Compound & Case & Functional & Remark & Energy of the transition state relative to the gas-phase reactant [eV] \\
\hline
surface reaction Si$_2$H$_6$_ads → SiH$_3$SiH$_2$_ads + H_ads on Ru(0001) with 5.9 × 10¹⁴ cm⁻² of preadsorbed Cl & simulation cell of 1.02 nm² in the surface plane & rev-vdW-DF2 & this method missed its lab check on clean surfaces' barriers & -2.73 \\